r²SCAN+rVV10 run on C2 Cl4 S2 [P2₁/c] finished: NN C–Cl separation = 1.78 Å, NN C–S separation = 1.82 Å
r²SCAN+rVV10 run on Sr5PbBr12 [C2/m] finished: NN Pb–Br separation = 3.04 Å, NN Sr–Br separation = 3.05 Å
r2SCAN meta-GGA run on Nb4 Ru1 [C2/m] finished: Nb–Nb nearest-neighbor distance = 2.67 Å, NN Nb–Ru separation = 2.75 Å
r2SCAN meta-GGA run on Mg2Co3Si [P63/mmc] finished: Co–Co nearest-neighbor distance = 2.37 Å, NN Co–Si separation = 2.41 Å, NN Mg–Co separation = 2.79 Å